Computed values

orthorhombic Tl<sub>2</sub>AlF<sub>5</sub> in Cmcm
functional: DFT-HSE06
ε<sub>∞</sub>: 2.55
index of refraction: 1.60
optical birefringence: 0.080
sub-bandgap reflectance: 0.053
electronic polarizability α<sub>e</sub>: 11.8 Å³ per formula unit

orthorhombic SrCaZnSbP in Cmc2<sub>1</sub>, 300 K
functional: r2SCAN+rVV10
κ<sub>lat</sub>: 1.8 W/mK
isotopically pure lattice thermal conductivity: 1.8 W/mK
polycrystalline lattice thermal conductivity (100 nm grain size): 1.3 W/mK
lattice thermal diffusivity (D<sub>lat</sub>): 1.2 mm²/s
constant-volume heat capacity: 1.45 MJ/(m³ K)
heat-capacity-weighted anharmonic phonon linewidth as a percentage of frequency: 2.1

Ca2Ag3TaO6 in C2/m, at 300 K
functional: DFT-r2SCAN
50% thermal conductivity accumulation frequency at 100 nm grain size: 103 cm-1
90% thermal conductivity accumulation frequency at 100 nm grain size: 230 cm-1

monoclinic HfZrTiPd<sub>4</sub>As<sub>4</sub> in Pm
functional: r2SCAN + SOC
remark: The undoped crystal's own electrons and holes change the coefficient by 10 μV/K or more up to 10²⁰ per cm³ at 300 K, up to 10²¹ at 600 K and up to 10²¹ at 900 K, and the second set's often at heavier doping and lower temperature too. Those values hang on the overlap, and on giving electrons and holes the same relaxation time. r2SCAN can close a real gap. HSE06 gives these bands no gap
thermoelectric power of the undoped crystal at room temperature: 5 μV K⁻¹
thermoelectric power of the undoped crystal at 600 K: 14 μV K⁻¹
thermoelectric power of the undoped crystal at 900 K: 24 μV K⁻¹